Calculated properties

Q: What does r²SCAN give for selenium at the tellurium position (site 3 of 3) in monoclinic Y8Sb3Te4 [C2/m] (substituted fraction x = 1/8)?
A: The density of states N(E) averaged over approximately E_F ± 0.4 eV is 0.461 states/eV per atom.

Q: What does r²SCAN give for a neutral gallium vacancy (site 3 of 5) in tetragonal Sc3ZrGa12 intermetallic [P4/mmm] (32-atom supercell)?
A: The density of states N(E) averaged over approximately E_F ± 0.4 eV is 0.341 states/eV per atom.

Q: What does GGA-PBEsol give for zirconium at the titanium position (site 1 of 2) in tetragonal HfTi2VN4 (hafnium titanium vanadium nitride) [P4mm] (substituted fraction x = 1/8)?
A: The density of states N(E) averaged over approximately E_F ± 0.4 eV is 0.541 states/eV per atom.

Task: estimate the HSE result for tetragonal La2Zn3InAl4 intermetallic [P-4m2].
Answer: density of states N(E) averaged over approximately E_F ± 0.4 eV 0.199 states/eV per atom

Task: estimate the r²SCAN result for cadmium at the indium position (8-fold site) in monoclinic Ca3Zn8In3 intermetallic [C2/m] (substituted fraction x = 1/6).
Answer: density of states N(E) averaged over approximately E_F ± 0.4 eV 0.360 states/eV per atom

Task: estimate the optB88-vdW result for Mg2NiAg [Fm-3m].
Answer: density of states N(E) averaged over approximately E_F ± 0.4 eV 0.430 states/eV per atom

Q: What does TASK give for a neutral iron-on-zirconium antisite (13-fold site) in hexagonal Zr6FeAl2 intermetallic [P-62m] (27-atom supercell)?
A: The density of states N(E) averaged over approximately E_F ± 0.4 eV is 0.846 states/eV per atom, the spin polarization near E_F is -5.55 %, the M_tot per cell is 1.589 Bohr magnetons and the maximum local spin moment is 3.298 Bohr magnetons.

Q: What does GGA-PBEsol give for a neutral arsenic vacancy (site 2 of 3) in trigonal Ta5NbAs3P3 [P3m1] (36-atom supercell)?
A: The density of states N(E) averaged over approximately E_F ± 0.4 eV is 0.279 states/eV per atom.

Task: estimate the HSE result for a neutral O vacancy in Sr2FeNiO6 [Fm-3m] (40-atom cell) (remark: doubtful).
Answer: density of states N(E) averaged over approximately E_F ± 0.4 eV 0.087 states/eV per atom, spin polarization near E_F 90.81 % and M_tot per cell 18 Bohr magnetons

Task: estimate the MGGAC result for orthorhombic Co2PtCu2Al3 intermetallic [Pmm2].
Answer: density of states N(E) averaged over approximately E_F ± 0.4 eV 0.423 states/eV per atom

Task: estimate the GGA-PBEsol result for a neutral Ba vacancy (4-fold site) in Ba5Mg4In4 [P-1] (26-atom cell).
Answer: density of states N(E) averaged over approximately E_F ± 0.4 eV 0.807 states/eV per atom

Q: What does HSE give for a neutral Si vacancy (site 2 of 3) in Ca2Ni3ZnSi4 [P-4m2] (30-atom cell)?
A: The density of states N(E) averaged over approximately E_F ± 0.4 eV is 0.358 states/eV per atom.

Q: What does GGA-PBEsol give for mercury at the gallium position (5-fold site) in tetragonal La2ZnGa3Al4 intermetallic [P-4m2] (substituted fraction x = 1/12)?
A: The density of states N(E) averaged over approximately E_F ± 0.4 eV is 0.398 states/eV per atom.

Q: What does HSE03 give for CaNi5Al7 [Imm2]?
A: The density of states N(E) averaged over approximately E_F ± 0.4 eV is 0.355 states/eV per atom.

Task: estimate the r²SCAN result for Pd substituting for Al (next to 5 Al and 6 Cu) in eta2-AlCu [C2/m] (1 in 15).
Answer: density of states N(E) averaged over approximately E_F ± 0.4 eV 0.218 states/eV per atom

Task: estimate the BEEF-vdW result for a neutral gallium-on-boron antisite in trigonal LaNi3GaB (lanthanum nickel gallium boride) [P-31m] (36-atom supercell).
Answer: density of states N(E) averaged over approximately E_F ± 0.4 eV 0.644 states/eV per atom

Task: estimate the r²SCAN result for sodium at the strontium position in monoclinic LiSr2RuO6 (lithium strontium ruthenium oxide) [P2_1/c] (substituted fraction x = 1/8).
Answer: density of states N(E) averaged over approximately E_F ± 0.4 eV 0.340 states/eV per atom, spin polarization near E_F 59.21 %, M_tot per cell 2.946 Bohr magnetons and maximum local spin moment 0.460 Bohr magnetons

Task: estimate the MGGAC result for a neutral As interstitial in CaLaPd5As2 [P4/mmm] (36-atom cell).
Answer: density of states N(E) averaged over approximately E_F ± 0.4 eV 0.363 states/eV per atom

Q: What does HSE give for a neutral nickel-on-scandium antisite (6-fold site) in monoclinic Sc3Ni4P4 (scandium nickel phosphide) [C2/m] (33-atom supercell)?
A: The density of states N(E) averaged over approximately E_F ± 0.4 eV is 0.272 states/eV per atom.

Q: What does OFR2 give for CrB-type MnB?
A: The density of states N(E) averaged over approximately E_F ± 0.4 eV is 0.502 states/eV per atom, the spin polarization near E_F is 13.68 % and the maximum local spin moment is 1.891 Bohr magnetons.

Q: What does r²SCAN give for Cu4GaFe3S8 [C2] (remark: not the ground state)?
A: The density of states N(E) averaged over approximately E_F ± 0.4 eV is 0.426 states/eV per atom, the spin polarization near E_F is -6.22 % and the maximum local spin moment is 3.597 Bohr magnetons.

Q: What does r²SCAN+D3(BJ) give for the neutral carbon interstitial in trigonal Mg3Y3CuZnGa [P3] (27-atom supercell)?
A: The density of states N(E) averaged over approximately E_F ± 0.4 eV is 0.657 states/eV per atom.

Q: What does HSE give for fluorine at the nitrogen position (site 1 of 2) in tetragonal Sc10Ge4N3 [I4/mmm] (substituted fraction x = 1/6)?
A: The density of states N(E) averaged over approximately E_F ± 0.4 eV is 0.555 states/eV per atom.

Task: estimate the DFT-LDA result for Sn substituting for Ga in Sc3GaO [P63/mmc] (1 in 6).
Answer: density of states N(E) averaged over approximately E_F ± 0.4 eV 0.817 states/eV per atom

Q: What does HSE give for gold at the platinum position (next to 8 Pt and 4 W) in tetragonal WPt6Ni intermetallic [P4/mmm] (substituted fraction x = 1/24)?
A: The density of states N(E) averaged over approximately E_F ± 0.4 eV is 0.436 states/eV per atom, the spin polarization near E_F is -17.82 %, the M_tot per cell is 5.133 Bohr magnetons and the maximum local spin moment is 1.032 Bohr magnetons.

Q: What does r²SCAN+SOC give for a neutral indium vacancy (10-fold site) in orthorhombic Sr2In3 intermetallic [Fdd2] (30-atom supercell)?
A: The density of states N(E) averaged over approximately E_F ± 0.4 eV is 0.510 states/eV per atom.

Q: What does r²SCAN give for magnesium at the aluminum position (site 1 of 2) in D022 VAl3 (substituted fraction x = 1/27)?
A: The density of states N(E) averaged over approximately E_F ± 0.4 eV is 0.306 states/eV per atom.

Q: What does r²SCAN give for triclinic HfTaSe2Te2 [P-1]?
A: The density of states N(E) averaged over approximately E_F ± 0.4 eV is 0.441 states/eV per atom.

Task: estimate the r²SCAN+SOC result for trigonal Au4In3Sb3 (gold indium antimonide) [P3m1].
Answer: density of states N(E) averaged over approximately E_F ± 0.4 eV 0.343 states/eV per atom

Task: estimate the GGA-PBEsol result for monoclinic IrRh5Co8 intermetallic [C2].
Answer: density of states N(E) averaged over approximately E_F ± 0.4 eV 1.386 states/eV per atom, spin polarization near E_F -17.13 %, maximum local spin moment 1.731 Bohr magnetons and mixing enthalpy with respect to Imm2 Ir3Co4 and Imm2 Rh3Co4 -3.015 meV/atom

Task: estimate the DFT-LDA result for Hf substituting for Ti (3-fold site) in Ti4AlC3 [P63/mmc] (12.5% Hf).
Answer: density of states N(E) averaged over approximately E_F ± 0.4 eV 0.288 states/eV per atom

Task: estimate the HSE result for Nb5SnGe2 [Fmmm].
Answer: density of states N(E) averaged over approximately E_F ± 0.4 eV 0.343 states/eV per atom